Calculations on ZrTi3MoC4 in Cm with r2SCAN yield a calculated density of 5.880 g/cm3, a ⟨d<sub>NN</sub>⟩ of 2.087 Å, a lattice parameter a of 9.724 Å, a unit-cell parameter b of 4.485 Å, a c-axis lattice parameter of 6.858 Å and a lattice parameter β (conventional cell) of 134.3 degrees.

Calculations on orthorhombic Cs<sub>2</sub>InCrI<sub>3</sub>Cl<sub>3</sub> in Fmm2 with HSE06 yield a calculated density of 4.003 g/cm3, a ⟨d<sub>NN</sub>⟩ of 2.872 Å, a lattice parameter a of 10.86 Å, a unit-cell parameter b of 12.12 Å, a c-axis lattice parameter of 11.60 Å and a mean shortest distance from Cl to any other atom of 2.353 Å.

With PBEsol, we obtain for orthorhombic PtZn<sub>5</sub>Co<sub>3</sub> in Imm2 a calculated density of 10.43 g/cm3, a ⟨d<sub>NN</sub>⟩ of 2.538 Å, a lattice parameter a of 3.694 Å, a unit-cell parameter b of 7.728 Å, a c-axis lattice parameter of 7.794 Å and an average bond length from Zn to its 12 closest atoms of 2.595 Å.

Calculations on HfZr5C2P2 in Amm2 with r2SCAN yield a calculated density of 7.238 g/cm3, a ⟨d<sub>NN</sub>⟩ of 2.363 Å, a lattice parameter a of 8.623 Å, a unit-cell parameter b of 3.469 Å, a c-axis lattice parameter of 11.05 Å and an average bond length from Zr to its 2 closest atoms of 2.320 Å.

Calculations on rhombohedral Sr<sub>8</sub>SnPbO<sub>12</sub> in R-3 with r2SCAN yield a calculated density of 5.805 g/cm3, a ⟨d<sub>NN</sub>⟩ of 2.291 Å, a lattice parameter a of 9.983 Å, a c-axis lattice parameter of 12.12 Å, an average bond length from Sn to its 6 closest atoms of 2.109 Å and an average bond length from Pb to its 6 closest atoms of 2.201 Å.

With PBEsol, we obtain for orthorhombic CaMnFeC<sub>2</sub> in Fdd2 a calculated density of 5.252 g/cm3, a ⟨d<sub>NN</sub>⟩ of 2.039 Å, a lattice parameter a of 5.874 Å, a unit-cell parameter b of 8.280 Å, a c-axis lattice parameter of 9.095 Å and an average bond length from Fe to its 4 closest atoms of 1.918 Å.

With r2SCAN, we obtain for Sr2PtAuAl12 in I4/mmm a calculated density of 4.580 g/cm3, a ⟨d<sub>NN</sub>⟩ of 2.668 Å, a lattice parameter a of 6.137 Å, a c-axis lattice parameter of 17.16 Å, an average bond length from Pt to its 8 closest atoms of 2.560 Å and an average bond length from Au to its 8 closest atoms of 2.634 Å.

With r2SCAN, we obtain for orthorhombic Ni<sub>3</sub>PdCu<sub>8</sub>Si<sub>4</sub> in Immm a calculated density of 8.133 g/cm3, a ⟨d<sub>NN</sub>⟩ of 2.414 Å, a lattice parameter a of 4.920 Å, a unit-cell parameter b of 7.620 Å, a c-axis lattice parameter of 9.839 Å and an average bond length from Ni to its 12 closest atoms of 2.525 Å.

With r2SCAN, we obtain for LaYSc2O8 in Cm a calculated density of 4.971 g/cm3, a ⟨d<sub>NN</sub>⟩ of 1.936 Å, a lattice parameter a of 13.15 Å, a unit-cell parameter b of 3.696 Å, a c-axis lattice parameter of 6.666 Å and a lattice parameter β (conventional cell) of 113.2 degrees.

Calculations on monoclinic Y<sub>6</sub>Cu<sub>6</sub>InGe<sub>2</sub> in C2/m with r2SCAN yield a calculated density of 6.448 g/cm3, a ⟨d<sub>NN</sub>⟩ of 2.688 Å, a lattice parameter a of 8.289 Å, a unit-cell parameter b of 13.43 Å, a c-axis lattice parameter of 5.514 Å and a lattice parameter β (conventional cell) of 99.54 degrees.

With r2SCAN+rVV10, we obtain for monoclinic Ti<sub>2</sub>MnSe<sub>3</sub>S<sub>3</sub> in Cm a calculated density of 4.377 g/cm3, a ⟨d<sub>NN</sub>⟩ of 2.416 Å, a lattice parameter a of 13.22 Å, a unit-cell parameter b of 3.469 Å, a c-axis lattice parameter of 8.408 Å and a lattice parameter β (conventional cell) of 107.9 degrees.

With r2SCAN, we obtain for orthorhombic ZrTiNi<sub>2</sub>Si<sub>2</sub> in Amm2 a calculated density of 5.887 g/cm3, a ⟨d<sub>NN</sub>⟩ of 2.489 Å and an average bond length from Zr to its 12 closest atoms of 2.962 Å.

Calculations on orthorhombic Hf<sub>4</sub>NiPtSi<sub>6</sub> in Fmm2 with r2SCAN yield a calculated density of 9.843 g/cm3, a ⟨d<sub>NN</sub>⟩ of 2.405 Å, a lattice parameter a of 7.310 Å, a unit-cell parameter b of 7.777 Å, a c-axis lattice parameter of 13.49 Å and an average bond length from Ni to its 3 closest atoms of 2.143 Å.

Calculations on Hf4Zr3Ti3CuRh in R3m with r2SCAN yield a calculated density of 9.169 g/cm3, a ⟨d<sub>NN</sub>⟩ of 2.724 Å, a lattice parameter a of 5.739 Å, a c-axis lattice parameter of 24.72 Å, an average bond length from Rh to its 6 closest atoms of 2.636 Å and an average bond length from Cu to its 6 closest atoms of 2.653 Å.

Experiment gives Cu2GeTe3 (phase not stated) a density of 5.92 g/cm³. Calculations on orthorhombic Cu<sub>2</sub>GeTe<sub>3</sub> (copper germanium telluride) in Cmc2<sub>1</sub> with r2SCAN yield a calculated density of 6.015 g/cm3, a ⟨d<sub>NN</sub>⟩ of 2.568 Å, a lattice parameter a of 12.64 Å, a unit-cell parameter b of 7.288 Å, a c-axis lattice parameter of 6.982 Å and an average bond length from Te to its 4 closest atoms of 2.593 Å.

Calculations on orthorhombic Sr<sub>4</sub>Ag in Fmmm with r2SCAN yield a calculated density of 3.402 g/cm3, a ⟨d<sub>NN</sub>⟩ of 3.664 Å and an average bond length from Ag to its 8 closest atoms of 3.416 Å.

Calculations on NbV2S6 in P-31m with r2SCAN+D3(BJ) yield a calculated density of 3.901 g/cm3, a ⟨d<sub>NN</sub>⟩ of 2.389 Å, a lattice parameter a of 5.765 Å, a c-axis lattice parameter of 5.724 Å, an average bond length from V to its 6 closest atoms of 2.383 Å and an average bond length from Nb to its 6 closest atoms of 2.438 Å.

With r2SCAN, we obtain for Ca6CuPd2Au3 in Cmmm a calculated density of 6.782 g/cm3, a ⟨d<sub>NN</sub>⟩ of 3.072 Å, a lattice parameter a of 5.037 Å, a unit-cell parameter b of 15.14 Å, a c-axis lattice parameter of 7.113 Å and an average bond length from Pd to its 8 closest atoms of 3.065 Å.

With r2SCAN, we obtain for orthorhombic Cu<sub>4</sub>Hg<sub>2</sub>SnPbSe<sub>8</sub> in Imm2 a calculated density of 6.617 g/cm3, a ⟨d<sub>NN</sub>⟩ of 2.467 Å, a lattice parameter a of 8.293 Å, a unit-cell parameter b of 8.427 Å, a c-axis lattice parameter of 11.59 Å and an average bond length from Sn to its 4 closest atoms of 2.632 Å.

Calculations on GeBiSbTe4 in P21/m with r2SCAN+rVV10 yield a calculated density of 6.781 g/cm3, a ⟨d<sub>NN</sub>⟩ of 2.957 Å, a lattice parameter a of 7.456 Å, a unit-cell parameter b of 4.300 Å, a c-axis lattice parameter of 14.18 Å and a lattice parameter β (conventional cell) of 100.0 degrees.

Calculations on Mo3WCo2Ni8Cu2 in I4/mmm with PBEsol yield a calculated density of 10.54 g/cm3, a ⟨d<sub>NN</sub>⟩ of 2.539 Å, a lattice parameter a of 5.092 Å, a c-axis lattice parameter of 14.42 Å, an average bond length from W to its 12 closest atoms of 2.546 Å and an average bond length from Mo to its 12 closest atoms of 2.547 Å.

Calculations on Mg6SeSTe4 in Cm with HSE06 yield a calculated density of 3.512 g/cm3, a ⟨d<sub>NN</sub>⟩ of 2.601 Å, a lattice parameter a of 7.616 Å, a unit-cell parameter b of 13.25 Å, a c-axis lattice parameter of 7.616 Å and a lattice parameter β (conventional cell) of 109.3 degrees.

With r2SCAN, we obtain for GaB7In4P8As4 in Fmm2 a calculated density of 4.670 g/cm3, a ⟨d<sub>NN</sub>⟩ of 2.143 Å, a lattice parameter a of 7.121 Å, a unit-cell parameter b of 7.147 Å, a c-axis lattice parameter of 32.20 Å and an average bond length from Ga to its 4 closest atoms of 2.313 Å.

Calculations on Y2CoIr2Rh in C2/m with PBEsol yield a calculated density of 12.05 g/cm3, a ⟨d<sub>NN</sub>⟩ of 2.697 Å, a lattice parameter a of 8.753 Å, a unit-cell parameter b of 5.291 Å, a c-axis lattice parameter of 5.134 Å and a lattice parameter β (conventional cell) of 122.9 degrees.